DFT results

dissociative electron attachment to gas-phase GeH2(OH2) producing GeH2⁻ and H2O; r2SCAN-D4//ωB97X-D3(BJ) (remark: not checked against measurements); thermochemical threshold E_th(0 K): -0.72 eV
dissociative ionization of gaseous RuOCl into RuO + Cl⁺ + 2 e⁻ by electron impact; CCSD(T)//ωB97X-D3(BJ) (remark: not checked against measurements; some of this molecule's thresholds have a large triples correction; a ground state's spin is unsure); thermochemical threshold E_th(0 K): 16.52 eV
dissociative ionization of gaseous FeI2(CO)3 into FeI(CO)3 + I⁺ + 2 e⁻ by electron impact; PBE0-D3(BJ)//ωB97X-D3(BJ) (remark: not checked against measurements; includes a large, rough spin-orbit shift; a ground state's spin is unsure); thermochemical threshold E_th(0 K): 11.96 eV
gas-phase dissociative ionization e⁻ + Si(NEtMe)(OMe)3 → Si(OMe)3 + NEtMe⁺ (rearranged) + 2 e⁻; B2GP-PLYP-D3(BJ)//ωB97X-D3(BJ) (remark: not checked against measurements); thermochemical threshold E_th(0 K): 9.51 eV
gas-phase dissociative ionization e⁻ + AlMe(OSiH3) → AlMe⁺ + SiH3O + 2 e⁻; ωB97M-V//ωB97X-D3(BJ) (remark: not checked against measurements); thermochemical threshold E_th(0 K): 11.83 eV
dissociative ionization of gaseous TiH2F2 into TiH2F + F⁺ + 2 e⁻ by electron impact; PBE0-D3(BJ)//ωB97X-D3(BJ) (remark: not checked against measurements); thermochemical threshold E_th(0 K): 23.40 eV
dissociative electron ionisation of an isolated XeF molecule (products: Xe, F⁺, 2 e⁻); r2SCAN-D4//ωB97X-D3(BJ) (remark: not checked against measurements); thermochemical threshold E_th(0 K): 18.04 eV
gas-phase DEA reaction TaCl4I + e⁻ → TaCl4⁻ + I; ωB97M-V//ωB97X-D3(BJ) (remark: not checked against measurements; includes a large, rough spin-orbit shift; a ground state's spin is unsure); thermochemical threshold E_th(0 K): 0.00 eV
dissociative attachment (e + IrH → Ir⁻ + H, gas phase); ωB97M-V//ωB97X-D3(BJ) (remark: not checked against measurements); thermochemical threshold E_th(0 K): 1.63 eV
the gas-phase dissociative ionization e⁻ + SiEt(OMe)3 → Si(OMe)3 + C2H5⁺ + 2 e⁻; ωB97M-V//ωB97X-D3(BJ) (remark: not checked against measurements); thermochemical threshold E_th(0 K): 12.03 eV
gas-phase dissociative electron attachment e⁻ + MgCl(NEt2) → Mg(NEt2)⁻ + Cl; B2GP-PLYP-D3(BJ)//ωB97X-D3(BJ) (remark: not checked against measurements); thermochemical threshold E_th(0 K): 3.90 eV
gas-phase ion-pair formation e⁻ + Hf(NH2)(NMe2) → Hf(NMe2)⁺ + NH2⁻ + e⁻; r2SCAN-D4//ωB97X-D3(BJ) (remark: not checked against measurements); thermochemical threshold E_th(0 K): 9.52 eV